rev-vdW-DF2 gives an ordered monolayer of C6H6O (R-OH → RO* + H*, R = phenyl, H* on a surface anion) on uncoated Cu2O(111) substrate (3.23 molecules/nm², 1 per cell) (remark: not checked against measurements; a non-stoichiometric surface may be more stable; includes a rearrangement of the surface) a ΔE_rxn per molecule (vs uncoated surface + gas, negative if favourable) of -1.33 eV and an area-normalized reaction energy with respect to the uncoated substrate and the vapor (negative values favorable) of -4.3 eV/nm².
BEEF-vdW on rev-vdW-DF2 geometries gives an ordered monolayer of the phosphonic acid C2H7O3P (R-PO(OH)2 → RPO3H* + H*, R = ethyl, H* on a surface anion) on bare (001) surface of the monoclinic polymorph of HfO2 (3.79 molecules/nm², 1 per cell) (remark: not checked against measurements) a ΔE_rxn per molecule (vs uncoated surface + gas, negative if favourable) of -2.68 eV.
r2SCAN+rVV10 on rev-vdW-DF2 geometries predicts that an ordered monolayer of the phosphonic acid C12H11O3P (R-PO(OH)2 → RPO3H* + ½ H2, R = biphenyl-4-yl) on Cu(100) (clean surface) (5.26 molecules/nm², 2 per cell) (remark: not checked against measurements; a proton has passed between the heads, so the equation gives their average form) has a ΔE_rxn per molecule (vs uncoated surface + gas, negative if favourable) of -2.42 eV.
BEEF-vdW on rev-vdW-DF2 geometries gives an ordered monolayer of the phosphonic acid C18H39O3P (R-PO(OH)2 → RPO3* + H2, R = octadecyl) on bare Mo(110) (3.58 molecules per nm², 1 per cell) (remark: not checked against measurements) a ΔE_rxn per molecule (vs uncoated surface + gas, negative if favourable) of -4.17 eV and a substrate workfunction (WF) before SAM deposition of 4.79 eV.
optB88-vdW on rev-vdW-DF2 geometries gives an ordered monolayer of the carboxylic acid C5H10O2 (R-COOH → RCOO* + H*, R = butyl, H* on a surface anion) on adsorbate-free α-Al2O3(0001) (2.56 molecules/nm², 1 per cell) (remark: not checked against measurements) a ΔE_rxn per molecule (vs uncoated surface + gas, negative if favourable) of -2.91 eV.
rev-vdW-DF2 gives an ordered monolayer of the thiol C11H24OS (R-SH → RS* + H*, R = 11-hydroxyundecyl, H* on a surface anion) on bare (001) surface of the monoclinic polymorph of WO3 (1.84 molecules/nm², 1 per cell) (remark: not checked against measurements; protons moved, so the layer isn't quite the equation's product) a ΔE_rxn per molecule (vs uncoated surface + gas, negative if favourable) of -1.72 eV and an area-normalized reaction energy with respect to the uncoated substrate and the vapor (negative values favorable) of -3.2 eV/nm².
rev-vdW-DF2 gives an ordered monolayer of the phosphonic acid C4H11O3P (R-PO(OH)2 → RPO3* + H2, R = butyl) on Ru(0001) (clean surface) (3.17 molecules/nm², 1 per cell) (remark: not checked against measurements) a ΔE_rxn per molecule (vs uncoated surface + gas, negative if favourable) of -2.18 eV, an area-normalized reaction energy with respect to the uncoated substrate and the vapor (negative values favorable) of -6.9 eV/nm² and a substrate workfunction (WF) before SAM deposition of 5.38 eV.
rev-vdW-DF2 predicts that an ordered monolayer of the sulfonic acid C8H18O3S (R-SO3H → RSO3* + H*, R = octyl, H* on a surface anion) on bare anatase TiO2(101) (5.17 molecules per nm², 2 per cell) (remark: not checked against measurements) has a ΔE_rxn per molecule (vs uncoated surface + gas, negative if favourable) of -2.02 eV and an area-normalized reaction energy with respect to the uncoated substrate and the vapor (negative values favorable) of -10.4 eV/nm².
BEEF-vdW on rev-vdW-DF2 geometries predicts that an ordered monolayer of the silanetriol C12H12O3Si (O-H* + R-Si(OH)3 → O-Si(OH)2R* + H2O, R = biphenyl-4-yl) on (0001) face of α-quartz (SiO2) carrying 9.7 geminal silanol groups per square nanometre (4.87 molecules/nm², 2 per cell) (remark: not checked against measurements; the silanes aren't cross-linked; includes a rearrangement of the surface) has a ΔE_rxn per molecule (vs uncoated surface + gas, negative if favourable) of -0.13 eV.
BEEF-vdW on rev-vdW-DF2 geometries predicts that an ordered monolayer of the thiol C11H24S (R-SH → RS* + ½ H2, R = undecyl) on W(110) (clean surface) (4.72 molecules/nm², 1 per cell) (remark: not checked against measurements) has a ΔE_rxn per molecule (vs uncoated surface + gas, negative if favourable) of -2.73 eV and a substrate workfunction (WF) before SAM deposition of 5.07 eV.
optB88-vdW on rev-vdW-DF2 geometries predicts that an ordered monolayer of the alkyne C8H6 (Si-H* + R-C≡CH → Si-CH=CHR*, R = phenyl) on H-capped Si(111) (every first-layer Si bearing a single H) (3.91 molecules/nm², 2 per cell) (remark: not checked against measurements) has a ΔE_rxn per molecule (vs uncoated surface + gas, negative if favourable) of -2.58 eV.
BEEF-vdW on rev-vdW-DF2 geometries predicts that an ordered monolayer of the thiol C12H26S (R-SH → RS* + ½ H2, R = dodecyl) on uncoated TiN(100) substrate (3.2 molecules/nm², 2 per cell) (remark: not checked against measurements) has a ΔE_rxn per molecule (vs uncoated surface + gas, negative if favourable) of -1.61 eV and a substrate workfunction (WF) before SAM deposition of 3.14 eV.
optB88-vdW on rev-vdW-DF2 geometries predicts that an ordered monolayer of the phosphonic acid C8H19O3P (R-PO(OH)2 → RPO3H* + ½ H2, R = octyl) on Au(111) (clean surface) (3.43 molecules/nm², 1 per cell) (remark: not checked against measurements; without the herringbone reconstruction) has a ΔE_rxn per molecule (vs uncoated surface + gas, negative if favourable) of -1.35 eV.